dissociative electron attachment to gas-phase SiF2(OH) producing SiF2⁻ and OH
functional: ωB97M-V//ωB97X-D3(BJ)
remark: not checked against measurements
thermochemical onset at 0 K: 2.99 eV

the gas-phase dissociative ionization e⁻ + APTES → CH3CH2OSi(CH2CH2CH2)(OCH2CH3)2 + NH2⁺ + 2 e⁻, parent molecule: (3-aminopropyl)triethoxysilane
functional: ωB97M-V//ωB97X-D3(BJ)
remark: not checked against measurements
thermochemical onset at 0 K: 14.77 eV

dissociative electron attachment to gas-phase InCl2(NH3) producing InCl2⁻ and NH3
functional: ωB97M-V//ωB97X-D3(BJ)
remark: not checked against measurements
thermochemical onset at 0 K: -2.41 eV

electron-attachment-induced cleavage of vapor-phase PtOBr into neutral PtBr and the atomic oxygen anion
functional: r2SCAN-D4//ωB97X-D3(BJ)
remark: not checked against measurements; a ground state's spin is unsure
thermochemical onset at 0 K: 3.19 eV

gas-phase ion-pair formation e⁻ + HfPh(OMe)3 → Hf(OMe)3⁺ + Ph⁻ + e⁻
functional: r2SCAN-D4//ωB97X-D3(BJ)
remark: not checked against measurements
thermochemical onset at 0 K: 8.71 eV

the gas-phase dissociative ionization e⁻ + AsO2I → AsOI + O⁺ + 2 e⁻
functional: r2SCAN-D4//ωB97X-D3(BJ)
remark: not checked against measurements
thermochemical onset at 0 K: 16.81 eV

dissociative attachment process e + BBr2I → Br + BBrI⁻ in the gas phase
functional: CCSD(T)//ωB97X-D3(BJ)
remark: not checked against measurements
thermochemical onset at 0 K: 2.29 eV

the gas-phase dissociative ionization e⁻ + isoprene → CH2CHCCH2 + CH3⁺ + 2 e⁻, parent molecule: 2-methyl-1,3-butadiene
functional: PBE0-D3(BJ)//ωB97X-D3(BJ)
thermochemical onset at 0 K: 13.69 eV

gas-phase dissociative electron attachment e⁻ + SnMe3Et → SnMe3⁻ + C2H5
functional: B2GP-PLYP-D3(BJ)//ωB97X-D3(BJ)
remark: not checked against measurements
thermochemical onset at 0 K: 1.20 eV

gas-phase dissociative electron attachment e⁻ + TiCpF → TiF⁻ + Cp
functional: PBE0-D3(BJ)//ωB97X-D3(BJ)
remark: not checked against measurements
thermochemical onset at 0 K: 3.53 eV

gas-phase dissociative ionization e⁻ + BH(OMe)2 → B(OMe)2⁺ + H + 2 e⁻
functional: r2SCAN-D4//ωB97X-D3(BJ)
remark: not checked against measurements
thermochemical onset at 0 K: 10.52 eV

the gas-phase dissociative electron attachment e⁻ + SiH2FBr → SiH2Br + F⁻
functional: CCSD(T)//ωB97X-D3(BJ)
remark: not checked against measurements
thermochemical onset at 0 K: 3.20 eV

gas-phase EI fragmentation pathway AlHI2 + e⁻ → AlHI + I⁺ + 2e⁻
functional: r2SCAN-D4//ωB97X-D3(BJ)
remark: not checked against measurements
thermochemical onset at 0 K: 13.78 eV

gas-phase dissociative electron attachment e⁻ + SnF4(NCMe) → SnF3(NCMe) + F⁻, NCMe: acetonitrile
functional: PBE0-D3(BJ)//ωB97X-D3(BJ)
remark: not checked against measurements
thermochemical onset at 0 K: 1.39 eV

electron-impact ion-pair formation from gas-phase SiCl(OSiH3) yielding SiCl⁺ and SiH3O⁻
functional: PBE0-D3(BJ)//ωB97X-D3(BJ)
remark: not checked against measurements
thermochemical onset at 0 K: 9.65 eV

electron-attachment-induced cleavage of vapor-phase CoH(CO) into neutral Co(CO) and the atomic hydrogen anion
functional: ωB97M-V//ωB97X-D3(BJ)
remark: not checked against measurements; spin-contaminated
thermochemical onset at 0 K: 2.30 eV

gas-phase EI fragmentation pathway SnH2(NH2)2 + e⁻ → SnH(NH2)2 + H⁺ + 2e⁻
functional: B2GP-PLYP-D3(BJ)//ωB97X-D3(BJ)
remark: not checked against measurements
thermochemical onset at 0 K: 16.53 eV

electron-attachment-induced cleavage of vapor-phase AsO2F into neutral AsOF and the atomic oxygen anion
functional: CCSD(T)//ωB97X-D3(BJ)
remark: not checked against measurements
thermochemical onset at 0 K: 1.34 eV

electron-attachment-induced cleavage of vapor-phase ZrI4 into neutral ZrI3 and the atomic iodine anion
functional: CCSD(T)//ωB97X-D3(BJ)
remark: not checked against measurements
thermochemical onset at 0 K: 0.43 eV

electron-attachment-induced cleavage of vapor-phase AlF3 into neutral AlF2 and the atomic fluorine anion
functional: CCSD(T)//ωB97X-D3(BJ)
remark: not checked against measurements
thermochemical onset at 0 K: 3.35 eV

the gas-phase dissociative electron attachment e⁻ + SiH(OH) → Si(OH) + H⁻
functional: CCSD(T)//ωB97X-D3(BJ)
remark: not checked against measurements
thermochemical onset at 0 K: 2.43 eV

the gas-phase dissociative ionization e⁻ + ZrCl2(OEt) → ZrCl(OEt) + Cl⁺ + 2 e⁻
functional: CCSD(T)//ωB97X-D3(BJ)
remark: not checked against measurements; a ground state's spin is unsure
thermochemical onset at 0 K: 18.32 eV

gas-phase EI fragmentation pathway InO(OH) + e⁻ → In(OH) + O⁺ + 2e⁻
functional: CCSD(T)//ωB97X-D3(BJ)
remark: not checked against measurements
thermochemical onset at 0 K: 15.89 eV

electron-attachment-induced cleavage of vapor-phase TaClBr3 into neutral TaClBr2 and the atomic bromine anion
functional: B2GP-PLYP-D3(BJ)//ωB97X-D3(BJ)
remark: not checked against measurements; a ground state's spin is unsure
thermochemical onset at 0 K: 0.72 eV